cadmium telluride (CdTe) (No. 216), Al on Cd's site at the Te core of the Frank partial of interstitial type, (111) stacking fault bounded by a 1/3⟨111⟩ partial running along ⟨110⟩, minimum-energy core found, linear defect density 1 per 18.5 Å | HSE06 on r2SCAN geometries (remark: the same calculation in r2SCAN missed its lab check in Si; includes the potential of a charged line, which depends on the cell) | segregation energy to the dislocation for charge state +1, sign chosen so that positive means attraction 0.41 eV
the aqueous cleavage of the Ge-H bond of GeH3-H by OH⁻ with N(CH3)4⁺, 3 further explicit waters, etchant at 1 mol/L, its parts already together, associative path | r2SCAN-D4/SMD//B3LYP-D4 (remark: this method missed its lab check) | Gibbs free energy of association of the separated reactants into the reactant complex at 25 °C 20.9 kJ/mol | ΔG(INT1, adduct) at 25 °C relative to separated reactants 102.3 kJ/mol | ΔG of the second intermediate vs. separated reactants (bond broken, new group bound to the center, 25 °C) 94.0 kJ/mol | ΔG of the product complex vs. separated reactants (25 °C) 9.2 kJ/mol
Mo/o-Hf0.5Zr0.5O2/Mo stack in short circuit ((001)-oriented Pca2_1 film, (110)-oriented metal), 8-cation-layer film, cation-ordered, strained bcc Mo electrodes matching the film, abrupt single domain, cubic fluorite taken as zero polarization, Al in place of Mo in the top electrode's first plane, the top interface at the head of P | RPBE on r2SCAN+rVV10 geometries (remark: not checked against measurements) | out-of-plane electric field in the film (negative when opposite to the polarization) -4.6 MV/cm
fluorinated wz-ZnO(10-10), 11.9 F/nm², etch step *ZnF + *O + HF(g) + H2O(g) → *ZnF-F + *O-H + H2O(g), where F is shared with Zn and Zn (HF splitting its H-F bond over ZnF and O, with H2O as the proton's relay), r(Zn–O) 1.88, 1.93 and 1.99 Å, r(Zn–F) 2.05 Å in the initial state, 1.34 nm² cell | r2SCAN+rVV10 (remark: not checked against measurements; no saddle was found; the barrier from the intact adsorbed state is unknown; the surface is metastable, as it has a lower form) | reaction barrier relative to the initial structure of the pathway 0.00 eV | overall reaction barrier, taken as the greatest climb from any state to a later one on the energy profile including desorption 1.02 eV
indium gallium oxide (amorphous, 1 In per 2 Ga), H atom (neighbours Ga at 1.61 Å (which has 4 O), Ga at 1.84 Å (4 O); nearest O at 2.28 and 2.45 Å) at an O vacancy holding two H (charge 0; as two H on metals; the missing O was bonded to 3 Ga; nearest metals Ga at 1.9 Å, Ga at 2.3 Å, Ga at 2.7 Å, Ga at 3.0 Å and Ga at 3.3 Å) | HSE06 on r2SCAN geometries (remark: such values missed their lab check, which had only other elements; a learned potential made the glass; includes a lasting rearrangement of the glass) | ²H QCC (C_Q) 0.082 MHz | asymmetry ηQ of the quadrupole coupling tensor 0.30
the gas-phase ligand exchange In(CH3)3 + TiCl4 → In(CH3)2Cl + Ti(CH3)Cl3 | transition-state theory with Eckart tunneling on ωB97M-V//ωB97X-D3(BJ) (remark: not checked against measurements; part of the path wasn't followed, so the barrier may be higher; overstated, as the saddle lies below the reactants) | log10 per-collision reaction probability (HPL, 100 °C) -6.6 | log10 per-collision reaction probability (HPL, 200 °C) -6.5 | log10 per-collision reaction probability (HPL, 300 °C) -6.3 | log10 per-collision reaction probability (HPL, 400 °C) -6.2
single oxygen vacancy with an added NH unit near the amorphous SiO2/amorphous InGaZnO4 heterointerface, 6.4 angstroms inside the InGaZnO4 (amorphous) from interface 1 | HISS (remark: one site in one model; shallow levels aren't counted; the passivant doesn't stay bonded at the defect; a nearby site is lower; a lower state of another sort isn't counted; includes a wider rearrangement of the stack; a more oxidized form may be more stable) | thermodynamically stable charge state with EF at the valence band maximum of amorphous InGaZnO4 6 e
α-cristobalite SiO2(101) with 4.9 single silanols per nm², reaction O-SiH2(NEt2)* + OH → O-SiH(NEt2)(OH)* + H (ligand's substitution by a radical; following O-H* + SiH2(NEt2)2 → O-SiH2(NEt2)* + HNEt2; the grafted Si is bonded to one O of the surface), 1.63 nm² cell | rev-vdW-DF2//r2SCAN+rVV10 (remark: not checked against measurements) | net reaction energy including product desorption, from separated reactants to separated products -1.78 eV | reaction energy excluding product desorption (separated reactants to adsorbed products) -1.72 eV
copper (Cu) (No. 225), ordered alloy formed by replacing 1 out of every 16 Cu atoms with Zn, charge-neutral Cu15Zn supercell (Im-3m) under uniaxial tensile stress along [110] | GGA-PBEsol (remark: not checked against measurements; earlier instabilities weren't tested) | ideal tensile strength σ_ideal at the first Cauchy stress maximum 5.39 GPa | nominal tensile strain at the stress maximum 7.5 % | change in ideal tensile strength relative to the pure host -5.1 %
the gas-phase ion-pair formation e⁻ + ScCl2(OSiMe3) → ScCl(OSiMe3)⁺ (rearranged) + Cl⁻ + e⁻ | CCSD(T)//ωB97X-D3(BJ) (remark: not checked against measurements) | Eth (thermochemical, 0 K) 7.85 eV
rhodium aluminide (RhAl) (No. 221), Ta diffusion via vacancies, substituting for Al, as a complex with a vacant Al site | r²SCAN (remark: not checked against measurements; may not be converged with the cell's size) | solute–vacancy binding energy (positive = attractive) 0.24 eV
NH3-promoted aqueous hydrolysis of the Si–H bond in a SiH2(SiH3)-H cluster representing silicon, explicit solvation by 3 further H2O, 1 mol dm⁻³ etchant, by an associative mechanism | PBE0-D3(BJ)/SMD//B3LYP-D4 (remark: this method missed its lab check; the change with temperature is unreliable) | common logarithm of the transition-state theory (TST) rate per bond per second in 1 molar etchant at 80 °C -0.3
CH3CC adsorbed on the Si-terminated (011) surface of MnP-type RhSi (axes b < a < c) with 15.2 Si per nm² adsorbed beforehand, slab area 1.58 × 10⁻¹⁴ cm² per cell | optB88-vdW//rev-vdW-DF2 (remark: the same calculation in rev-vdW-DF2 missed its lab check on clean surfaces) | formation energy w.r.t. CH4(g) + H2(g) 3.29 eV | adsorption energy relative to that on the clean surface (positive = destabilized) -0.37 eV
gaseous POCl2, name: dichlorooxophosphorus | binary-encounter-Bethe (BEB) theory on G0W0 levels//ωB97X-D3(BJ) (remark: not checked against measurements) | total electron-impact ionization cross section at 12 eV 0.0994 Å² | total electron-impact ionization cross section at 15 eV 1.02 Å² | total electron-impact ionization cross section at 20 eV 3.47 Å² | total electron-impact ionization cross section at 30 eV 7.02 Å² | total electron-impact ionization cross section at 50 eV 10.1 Å² | total electron-impact ionization cross section at 70 eV 10.8 Å²
indium zinc oxide (amorphous, 1 In per 1 Zn), O atom (neighbours Zn at 1.95 Å (which has 4 O), In at 2.07 Å (5 O), In at 2.13 Å (5 O); 3.56 Å from the defect) at an O vacancy (charge 0; the missing O was bonded to 1 In and 3 Zn; nearest metals In at 1.5 Å, Zn at 1.9 Å, Zn at 2.2 Å, Zn at 2.9 Å and Zn at 3.3 Å) | HSE06 ΔSCF on r2SCAN geometries (remark: not checked against measurements; a learned potential made the glass) | O 1s core-level shift (CLS) from the mean O binding energy in the pristine film -0.45 eV
gaseous WCp2, name: bis(cyclopentadienyl)tungsten | binary-encounter-Bethe (BEB) theory on G0W0 levels//ωB97X-D3(BJ) (remark: not checked against measurements) | total electron-impact ionization cross section at 50 eV 32.1 Å² | total electron-impact ionization cross section at 70 eV 32.9 Å² | total electron-impact ionization cross section at 100 eV 31.4 Å² | total electron-impact ionization cross section at 200 eV 24.3 Å² | total electron-impact ionization cross section at 500 eV 14.0 Å² | total electron-impact ionization cross section at 1000 eV 8.42 Å²
tungsten trioxide (WO3) (No. 14), Zn interstitial | HSE (remark: a lower state may be missing; a less sure level; the host's gap is unsure; this method missed its lab check) | E_CBM - E(+2/+1) 0.17 eV
ordered Hf0.5Zr0.5O2 (No. 7), W replacing Hf, polar orthorhombic phase, Hf and Zr in alternate (001) planes, charge 0, spin 1, about C1 symmetry, nucleus: O with 1 W at 2.04 Å, 1 Hf at 2.13 Å and 1 Zr at 2.16 Å, 2.04 Å from the atom with the most spin | HSE | oxygen-17 hyperfine interaction tensor eigenvalue closest to zero 0.95 MHz | ¹⁷O HFC principal value Aii (second largest in magnitude) -1.45 MHz | ¹⁷O principal hyperfine coupling constant (largest in magnitude) 6.91 MHz | core contribution to the ¹⁷O Fermi contact term 1.83 MHz
unpassivated a-InGaZnO4, one impact of a neutral 35 eV Ar atom, normal incidence, impact line 0.86 Å from an O atom 2.0 Å below the top and 1.02 Å from a Zn atom 2.0 Å below the top, slab at 0 K, at peak force on the projectile | r2SCAN molecular dynamics (remark: one trajectory, not a mean; a learned potential made the glass) | total force on the impinging particle 52.4 eV/Å | separation between the projectile and its nearest Zn neighbour 1.48 Å | projectile depth coordinate measured from the host's highest atom (positive into the solid) 1.09 Å | kinetic energy (KE) of the impinging particle 8.06 eV
the reactant complex of the gas-phase ligand exchange HfH2I2 + BH3 → HfH3I + BH2I, singlet | ωB97M-V//ωB97X-D3(BJ) (remark: not checked against measurements) | enthalpy at 298 K with respect to the infinitely separated reactants -228.2 kJ/mol
cubic boron arsenide (No. 216), Ba replacing B | HSE (remark: not checked against measurements) | zero-phonon line for hole capture in charge state -1 0.98 eV | lattice reorganization energy λ (h⁺ capture, initial q = -1) 0.18 eV | mean phonon energy of the q → q + 1 hole-capture transition with q = -1 38 meV | lower bound on the electron–phonon coupling strength (Huang–Rhys S) for hole capture at defect charge -1 4.8 | classical barrier for nonradiative hole capture in charge state -1 0.88 eV | emission maximum assuming radiative hole capture by a center of charge -1 0.80 eV
bixbyite indium oxide (No. 206), Ag replacing In, charge -1, spin 1/2, on the In site with 6 O at a mean 2.19 Å, about C2 symmetry, nucleus: In with 6 O at 2.15 to 2.19 Å, 3.75 Å from the atom with the most spin, mean of 2 alike | DD-PBE0 on HSE06 geometries (remark: the isotropic part lacks core polarization) | A_iso(¹¹⁵In) -13.2 MHz | axial component of the ¹¹⁵In hyperfine tensor, (A∥ − a_iso)/2 1.63 MHz
OH⁻-induced Si–C bond scission in Si(OH)3–CH3 (low-k OSG cluster model) in aqueous solution, explicit solvation by 6 further H2O, 1 mol dm⁻³ etchant, by an associative mechanism | ωB97M-V/C-PCM//B3LYP-D4 (remark: this method missed its lab check; B3LYP-D4 and ωB97M-V disagree, so the saddle may be misplaced) | Δ‡G at 25 °C (greatest increase from the reactants or any preceding local minimum) 133.8 kJ/mol | common logarithm of the transition-state theory (TST) rate per bond per second in 1 molar etchant at 25 °C -10.6
gallium zinc oxide (amorphous, 1 Ga per 5 Zn), O atom (bonded to 4 Zn; 3.73 Å from the defect) at an O vacancy holding one H (charge +1; as H on metal; the missing O was bonded to 2 Ga and 1 Zn; nearest metals Ga at 1.9 Å, Ga at 2.0 Å, Zn at 2.6 Å, Zn at 3.0 Å and Zn at 3.4 Å) | LAK on r2SCAN geometries (remark: such values missed their lab check; a learned potential made the glass; the sign means little, as η is near 1) | nuclear quadrupole coupling constant C_Q of ¹⁷O -2.44 MHz